First-principles data

We ran a mean-field microkinetic model on r2SCAN+rVV10//rev-vdW-DF2 (worse than guessing on published processes) on thermal atomic layer deposition of Ir on Ir(111) from IrCl(CO)$_3$ and B$_2$H$_6$, with IrCl(CO)$_3$ dosed first (doses: 10 Pa for 2 s then 100 Pa for 10 s, with 5 s purges) (remark: this model missed its lab check; the model has no sink for the precursor's carbon, so any that stays limits growth; saturation is unsure, as dense layers rebuild the surface; unlimited, CVD-like growth from an endless supply of gas, with solid C favoured) and found that its net Ir loading per cycle at T = 200 °C is 46 atoms/nm².